Calculated properties

According to r²SCAN-D4//PBE0-D3(BJ), the gas-phase reaction WO2F2 → WO2F + F has a ΔH_diss(298 K) of the bond of 593.1 kJ mol⁻¹.
At the CCSD(T)//PBE0-D3(BJ) level, the gas-phase reaction V(NtBu)Br3 → V(NtBu)Br2 + Br shows a ΔH_diss(298 K) of the bond of 285.6 kJ mol⁻¹.
At the PBE0-D3(BJ) level, the gas-phase reaction AlF3(NH3) → AlF3 + NH3 (remark: this method missed its lab check) shows a ΔH_diss(298 K) of the bond of 167.0 kJ mol⁻¹ and a reaction entropy change at 298 K, 1 bar of 134 J/(mol K).
According to ωB97M-V//PBE0-D3(BJ), the gas-phase reaction RhCp(CO)(PF3) → RhCp(PF3) + CO (remark: not checked against measurements; a ground state's spin is unsure) has a ΔH_diss(298 K) of the bond of 218.8 kJ mol⁻¹, a G(products) − G(reactants) at 298 K and 1 bar of 172 kJ mol⁻¹, a G(products) − G(reactants) at 500 K and 1 bar of 139 kJ mol⁻¹ and a G(products) − G(reactants) at 700 K and 1 bar of 106 kJ mol⁻¹.
According to CCSD(T)//PBE0-D3(BJ), the gas-phase reaction Pt(PF3)3 → Pt(PF3)2 + PF3 (remark: not checked against measurements) has a ΔH_diss(298 K) of the bond of 117.2 kJ mol⁻¹.
According to CCSD(T)//PBE0-D3(BJ), the gas-phase reaction MoBr5 → MoBr4 + Br has a ΔH_diss(298 K) of the bond of 121.8 kJ mol⁻¹.
According to r²SCAN-D4//PBE0-D3(BJ), the gas-phase reaction CuCp(vtms) → CuCp + SiMe3(vinyl) (vtms: vinyltrimethylsilane) (remark: this method missed its lab check) has a ΔH_diss(298 K) of the bond of 232.4 kJ mol⁻¹.
According to PBE0-D3(BJ), the gas-phase reaction ScCl3(thf) → ScCl3 + THF (thf: tetrahydrofuran) (remark: not checked against measurements) has a ΔH_diss(298 K) of the bond of 154.6 kJ mol⁻¹ and a reaction entropy change at 298 K, 1 bar of 154 J/(mol K).
According to r²SCAN-D4//PBE0-D3(BJ), the gas-phase reaction ZnH(SiH3) → ZnH + SiH3 has a ΔH_diss(298 K) of the bond of 271.7 kJ mol⁻¹.
At the r²SCAN-D4//PBE0-D3(BJ) level, the gas-phase reaction GeCl2(NMe2)2 → GeCl(NMe2)2 + Cl shows a ΔH_diss(298 K) of the bond of 378.8 kJ mol⁻¹.
According to ωB97M(2)//PBE0-D3(BJ), the gas-phase reaction AlH3(NH2Me) → AlH3 + MeNH2 (remark: this method missed its lab check) has a ΔH_diss(298 K) of the bond of 127.8 kJ mol⁻¹.
According to PBE0-D3(BJ), the gas-phase reaction Zr(OH)4 → Zr(OH)3 + OH (remark: not checked against measurements) has a ΔH_diss(298 K) of the bond of 504.3 kJ mol⁻¹ and a reaction entropy change at 298 K, 1 bar of 125 J/(mol K).